DFT results

| Crystal | Symmetry | System | Method | Remark | Result |
|---|---|---|---|---|---|
| octafluorocyclobutane adsorbed on Ge(100)-(2×1), with one Cl on each dimer atom | - | adsorbed as the whole molecule, 0.78 per square nanometre | rev-vdW-DF2//r2SCAN+rVV10 | not checked against measurements | adsorption energy (negative if bound) -0.18 eV |
| hydroxylated monoclinic ZrO2(-111), with 4.5 bridging OH per nm² | - | surface O atom (bonded to O and 3 Zr; 2.7 Å below the adsorbate-free surface's top heavy atom) beside reacted XeF2 (split into Xe (with no bond to the surface) and 2 × F (on Zr)), coverage 0.75 per nm² | r2SCAN ΔSCF on r2SCAN+rVV10 geometries | its lab check passed, but had no case like this; other products may be lower | O 1s XPS binding energy referred to the vacuum level of the surface before adsorption and calibrated to a single measured peak 536.76 eV; ΔEB(O 1s) relative to the substrate line 2.09 eV; initial-state component of the O 1s binding energy shift with respect to the substrate line 1.97 eV; O 1s XPS shift due to final-state effects, measured from the substrate's own peak 0.12 eV |
| amorphous InGaZnO4 of low density (5.53 g/cm³) | - | Ga atom (neighbours O at 1.82, 1.84 and 1.88 Å; nearest metal In at 3.09 Å; 1.93 Å from the defect) with the most spin in its sphere at an O vacancy (charge +1; the missing O was bonded to 2 In and 2 Ga; nearest metals Ga at 1.9 Å, In at 2.1 Å, Ga at 2.5 Å, In at 2.6 Å and Ga at 3.4 Å) | HSE06 on r2SCAN geometries | not checked against measurements; a learned potential made the glass; this method's Ga and In couplings were 30 to 70% too small in two measured radicals; the isotropic part lacks core polarization; this form is never the stable one in HSE06 | isotropic hyperfine coupling a_iso of gallium-69 1503 MHz; ⁶⁹Ga hyperfine tensor principal component with the smallest absolute value 1439 MHz; ⁶⁹Ga hyperfine principal value (intermediate in magnitude) 1440 MHz; largest-magnitude ⁶⁹Ga A-tensor principal component 1632 MHz |
| gas-phase reaction CFCOH → CFCO + H | - | - | CCSD(T)//PBE0-D3(BJ) | - | enthalpy of reaction at 298 K 275.4 kJ/mol |
| Si(001)-(2×1) slab with the remaining surface sites passivated by hydrogen | - | band of the Si-Si stretch of SiH3 bonded to Si (mixed with the motion of the slab's own bonds; 2 modes per cell) at the reacting site after the step Si2H6(g) → SiH3* + SiH3* (at the two atoms of one dimer (bare Si and bare Si)), supercell cross-section 2.4 nm² | rev-vdW-DF2 | not checked against measurements; the product may have lower forms | infrared intensity per cell for polarization perpendicular to the surface 0.1 km/mol |
| transition state for the gas-phase ligand-exchange reaction MoCl5 + Si2H6 → MoHCl4 + SiH3SiH2Cl | - | on the doublet surface | ωB97X-D3(BJ) | - | Si···Cl separation in the nascent bond 2.49 angstrom; Mayer bond order (MBO) of the Si–Cl bond being formed 0.45 |
| hydroxylated alpha-phase Al2O3 (0001) with 15.3 × 10¹⁴ bridging OH groups per cm² | - | intact adsorbed MoF6, at a coverage of 0.73/nm² | r2SCAN on r2SCAN+rVV10 geometries | a bond of the surface opens | ΔVL on adsorption with respect to the adsorbate-free substrate 1.45 eV |
| wurtzite GaN with Mg on 8.33% of the cation sites and Si on 8.33% of the cation sites | - | (0001) film at -2% biaxial strain, one quasi-random Ga40Mg4Si4N48 cell | PBEsol | not checked against measurements | kt² 0.8 % |
| amorphous oxide of In and Zn in the atomic ratio 1:1 | - | Zn atom (bonded to 4 O; 3.37 Å from the defect) at an O vacancy holding one H (charge +1; as H on metal; the missing O was bonded to 3 In and 1 Zn; nearest metals Zn at 1.9 Å, In at 2.2 Å, In at 2.6 Å, In at 2.7 Å and Zn at 2.7 Å) | LAK on r2SCAN geometries | such values missed their lab check; a learned potential made the glass | QCC C_Q for Zn-67 -28.5 MHz |
| amorphous SiO2 with 4.1 OH per nm² | - | reaction [C4H9O3P]H* + Hf(NEtMe)4 → [C4H9O3P]Hf(NEtMe)3* + HNEtMe (Hf(NEtMe)4 = tetrakis(ethylmethylamido)hafnium) at a full inhibitor layer of butylphosphonic acid (bound by BuPO3H2 + OH* → PC4H10O3* + H2O; 3.4 per nm²), 1.45 nm² cell, gas at 10 Pa | transition-state theory on r2SCAN+rVV10 | not checked against measurements; a chelated product may be lower; from a constrained structure, not a true saddle; one patch of a glass that a learned potential made; the slab has a lower form; the top may be a constrained point on the way into the layer; with estimated vibrations | log10 of the back-reaction rate constant in s⁻¹ at 250 °C -2.6 |
| β-Si3N4 (0001) facet functionalized with NH2 at 6.0/nm² and NH at 6.0/nm² | - | C atom (in CH5GaN; bonded to 3 H and Ga) of the adsorbed product of the step N-GaMe2* + NH3 → N-GaMe(NH2)* + CH4 (earlier: GaMe3 binds at N-H and loses Me as CH4), at a coverage of 0.67/nm² | HSE06 ΔSCF on r2SCAN+rVV10 geometries | not checked against measurements; the product may have lower forms | chemical shift ΔEb of the C 1s core level relative to C with 3 H and one Ga as bonded neighbours in an isolated Ga(CH3)3 molecule -1.71 eV |
| the product complex of the gas-phase silylation Ir(EtCp)(chd) + SiH4 → Ir(SiH3)(chd) + EtCpH | - | singlet; EtCpH: 1-ethylcyclopentadiene, chd: 1,3-cyclohexadiene | ωB97X-D3(BJ) | - | d(H–C) for the bond formed by the reaction 1.10 angstrom; H–C Mayer BO (bond made in the reaction) 0.95 |
| CH3N(CH3)CH2CHN(CH3)CH3 adsorbed on the Co (0001) facet | - | - | rev-vdW-DF2 | - | shortest adsorbate-to-substrate N–Co bond distance 2.10 angstrom; shortest adsorbate-to-substrate C–Co bond distance 2.08 angstrom; shortest adsorbate-to-substrate H–Co bond distance 1.80 angstrom; longest carbon-nitrogen bond length in the adsorbate 1.49 angstrom; adsorbate C–H bond length 1.15 angstrom; C–C bond length in the adsorbate 1.54 angstrom |
| gaseous SnCl4 | - | name: tin tetrachloride | ωB97M-V without VV10//ωB97X-D3(BJ) | - | electric dipole moment 0.01 D |
| W | Im-3m | Li substituting for W at the unstable stacking fault for 1/2[11-1] slip on (112) | RPBE on r2SCAN geometries | not checked against measurements | segregation energy at the site closest to the fault plane (negative = bound) -0.563 eV |
| rutile SnO2 | P42/mnm | F on O's site next to a vacancy of O, charge +1, atom: F with 3 Sn at 2.07 to 2.27 Å, part of the defect | HSE06 ΔSCF on r2SCAN geometries | such values missed their lab check, which had only other elements | F 1s binding energy minus that of fluorine substituting for oxygen in charge state +1 -0.67 eV |
| monoclinic HfO2 | - | O vacancy, 4-fold coordinated O site, charge state 0, defect density 1e20 cm^-3 | r2SCAN + T-matrix and Boltzmann transport | this method missed its lab check; the host's anharmonic force constants fit less well than usual; a lower structure may have been missed; this charge state may not be the stable one | average inverse relaxation time for phonon-defect scattering at 1.5 THz 0.85 ns⁻¹; average inverse relaxation time for phonon-defect scattering at 2 THz 3.2 ns⁻¹; average inverse relaxation time for phonon-defect scattering at 3 THz 15 ns⁻¹; average inverse relaxation time for phonon-defect scattering at 4 THz 22 ns⁻¹; average inverse relaxation time for phonon-defect scattering at 6 THz 18 ns⁻¹; average inverse relaxation time for phonon-defect scattering at 8 THz 18 ns⁻¹ |
| ZnTe | F-43m | Re on Zn's site, in the growth that favours it most, with chemical potentials relative to the elements of 0 eV for Re and -0.82 eV for Zn | r2SCAN+rVV10 with HSE06 band edges | not checked against measurements | defect formation energy at mid-gap 3.83 eV |
| amorphous indium gallium zinc oxide with an atomic ratio of In:Ga:Zn = 1:1:2 | - | O atom (bonded to 2 In and 1 Ga; 3.55 Å from the defect) at interstitial H (charge -1; as H on metal; nearest metals Zn at 1.6 Å, Zn at 1.9 Å, Zn at 2.6 Å, Ga at 2.8 Å and Zn at 3.2 Å) | r2SCAN | not checked against measurements; a learned potential made the glass; usually not the lowest form at this charge; without the cell's charged background, about 0.2 eV higher per unit of positive charge; with the core hole its sign may differ | O 1s XPS binding energy shift (initial-state approximation) referenced to the mean of all O sites in the defect-free film 0.23 eV; O 1s binding energy shift without final-state effects, relative to the same atom in the absence of the defect 0.01 eV |
| RhSi | P213 | silicon-on-rhodium-site plus rhodium monovacancy pair | r2SCAN | not checked against measurements | association energy (positive means attraction) for Rh vacancy and Si on Rh's site -0.07 eV |
| AlH2Cp adsorbed on Al-terminated RuAl(100) | - | - | rev-vdW-DF2 | - | adsorption-induced change in zero-point energy 0.06 eV; Bader net charge Q_ads -0.43 e; adsorbate-induced work function change, one adsorbate per 1.07 nm² 0.09 eV; ω_max of the adsorbate (harmonic) 3126 1/cm |
| an O vacancy with added SH near the interface of amorphous Al2O3 on amorphous InGaZnO4 | - | 0.2 Å into the amorphous InGaZnO4 from interface 1 | r2SCAN | one site in one model; the passivant doesn't stay bonded at the defect; this method missed its lab check | length of the O-H bond, charge +3 0.996 angstrom; oxygen–hydrogen harmonic stretching wavenumber, charge state +3 3091 1/cm; anharmonic oxygen-hydrogen stretching wavenumber, charge +3 2707 1/cm; harmonic ν̃(O–D) for defect charge +3 2251 1/cm; anharmonic O-deuterium stretching vibrational frequency in the +3 charge state 2052 1/cm |
| pair of neutral Si and Ru atoms in vacuum | - | lowest unrestricted SCF solution located | scalar-relativistic r2SCAN | - | ⟨S²⟩(R = 1.1 Å) 0.00; ⟨S²⟩(R = 1.2 Å) 0.00; ⟨S²⟩(R = 1.3 Å) 0.00; ⟨S²⟩(R = 1.4 Å) 0.00; ⟨S²⟩(R = 1.5 Å) 2.01; ⟨S²⟩(R = 1.6 Å) 2.02 |
| the gas-phase dissociation MoO2(Me-amd) → MoO(Me-amd) + O | - | Me-amd: N,N'-dimethylacetamidinato | ωB97M-V//ωB97X-D3(BJ) | not checked against measurements | BDE at 0 K 6.74 eV |